Calculated properties

1. W₃ZnK₄O₁₂ [P-1], (001) facet: r²SCAN ionization energy 5.93 eV
2. Mg₂OS [Pmmn], (001) facet: r²SCAN ionization energy 5.45 eV
3. DyAsO4 [I41/amd], (100) surface: r²SCAN (remark: 4f levels left out) ionization energy 7.80 eV
4. Ba₂Si₅N₈ [Pmn2₁], (100) facet: r²SCAN ionization energy 5.03 eV